Calculated properties

GaS, nanosheet by PBE+D3 → electron affinity (EA) 3.8 eV
Sn₄Se₃STe₄, nanosheet, +2% in-plane biaxial strain by PBE (remark: doubtful) → electron affinity (EA) 6.0 eV